DFT results

Within r²SCAN+rVV10 on rev-vdW-DF2 geometries, an ordered monolayer of the carboxylic acid C13H10O2 (R-COOH → RCOO* + ½ H2, R = biphenyl-4-yl) on bare Cu(111) surface (molecules packed at 5.21 per nm², 2 to a cell) (remark: this kind of calculation missed its lab check; such changes were mostly too negative) is found to have a change in work function on coating of -1.87 eV.